According to r2SCAN + spin-orbit coupling, holes in MgHfF6 (R-3) (remark: The holes are so heavy that they may hop rather than move in bands, which the calculation assumes) has a thermopower at 600 K for a doping level of 1e+18 cm⁻³ of 890 μV K⁻¹, a thermopower at 600 K for a doping level of 1e+19 cm⁻³ of 692 μV K⁻¹, a thermopower at 600 K for a doping level of 1e+20 cm⁻³ of 493 μV K⁻¹ and a thermopower at 600 K for a doping level of 1e+21 cm⁻³ of 294 μV K⁻¹.
At the r2SCAN + spin-orbit coupling level, holes in CuInS2 (R3m) (remark: The undoped crystal's own electrons and holes change the coefficient by 10 μV/K or more up to 10²⁰ per cm³ at 300 K, up to 10²⁰ at 600 K and up to 10²¹ at 900 K, and the second set's often at heavier doping and lower temperature too. Those values, of which some even have their sign reversed, hang on the overlap, and on giving electrons and holes the same relaxation time. r2SCAN can close a real gap. HSE06 gives these bands a gap of 0.02 eV) shows a thermopower at 600 K for a doping level of 1e+18 cm⁻³ of -17 μV K⁻¹, a thermopower at 600 K for a doping level of 1e+19 cm⁻³ of -14 μV K⁻¹, a thermopower at 600 K for a doping level of 1e+20 cm⁻³ of 18 μV K⁻¹ and a thermopower at 600 K for a doping level of 1e+21 cm⁻³ of 90 μV K⁻¹.
According to HSE06 + spin-orbit coupling, valence-band holes in Ba(ClO4)2·3H2O (P6_3/m) (remark: The holes are so heavy that they may hop rather than move in bands, which the calculation assumes) has a thermopower at 600 K for a doping level of 1e+18 cm⁻³ of 825 μV K⁻¹, a thermopower at 600 K for a doping level of 1e+19 cm⁻³ of 627 μV K⁻¹, a thermopower at 600 K for a doping level of 1e+20 cm⁻³ of 428 μV K⁻¹ and a thermopower at 600 K for a doping level of 1e+21 cm⁻³ of 228 μV K⁻¹.
At the HSE06 + spin-orbit coupling level, holes in InGeTaO6 (P-31c) shows a thermopower at 600 K for a doping level of 1e+18 cm⁻³ of 828 μV K⁻¹, a thermopower at 600 K for a doping level of 1e+19 cm⁻³ of 630 μV K⁻¹, a thermopower at 600 K for a doping level of 1e+20 cm⁻³ of 431 μV K⁻¹ and a thermopower at 600 K for a doping level of 1e+21 cm⁻³ of 236 μV K⁻¹.
According to r2SCAN + spin-orbit coupling, CB electrons in Rb2U3O14Te2 (P-1) (remark: The electrons are so heavy that they may hop rather than move in bands, which the calculation assumes) has a thermopower at 600 K for a doping level of 1e+18 cm⁻³ of -847 μV K⁻¹, a thermopower at 600 K for a doping level of 1e+19 cm⁻³ of -648 μV K⁻¹, a thermopower at 600 K for a doping level of 1e+20 cm⁻³ of -450 μV K⁻¹ and a thermopower at 600 K for a doping level of 1e+21 cm⁻³ of -250 μV K⁻¹.
At the HSE06 + spin-orbit coupling level, holes in alpha-ZnP2O6 (C2/c) shows a thermopower at 600 K for a doping level of 1e+18 cm⁻³ of 843 μV K⁻¹, a thermopower at 600 K for a doping level of 1e+19 cm⁻³ of 645 μV K⁻¹, a thermopower at 600 K for a doping level of 1e+20 cm⁻³ of 447 μV K⁻¹ and a thermopower at 600 K for a doping level of 1e+21 cm⁻³ of 251 μV K⁻¹.
At the HSE06 + spin-orbit coupling level, valence-band holes in Ti2Sc2O7 (C2/m) shows a thermopower at 600 K for a doping level of 1e+18 cm⁻³ of 788 μV K⁻¹, a thermopower at 600 K for a doping level of 1e+19 cm⁻³ of 590 μV K⁻¹, a thermopower at 600 K for a doping level of 1e+20 cm⁻³ of 393 μV K⁻¹ and a thermopower at 600 K for a doping level of 1e+21 cm⁻³ of 202 μV K⁻¹.
According to HSE06 + spin-orbit coupling, CB electrons in monoclinic MgB12C2 has a thermopower at 600 K for a doping level of 1e+18 cm⁻³ of -527 μV K⁻¹, a thermopower at 600 K for a doping level of 1e+19 cm⁻³ of -336 μV K⁻¹, a thermopower at 600 K for a doping level of 1e+20 cm⁻³ of -190 μV K⁻¹ and a thermopower at 600 K for a doping level of 1e+21 cm⁻³ of -86 μV K⁻¹.